DFT results

crystal  symmetry  functional  transverse speed of sound in a polycrystal [km/s]  elastic Debye temperature [K]
PdCo$_2$Fe$_3$  P4/mmm  DFT (PBEsol)  3.143  460.4